Simulation summary

Formula	Symmetry	Functional	Result
MgTiIrAl	F-43m	DFT-r2SCAN	orientationally averaged electronic relative permittivity εr,∞ 18.96; n_avg (long-wavelength limit, mean over directions) 4.354; birefringence (ne − no) 0.000
PtPdTe3Se	Cm	revTPSS	density of states N(E) averaged over approximately EF ± 0.4 eV 0.437 states/eV per atom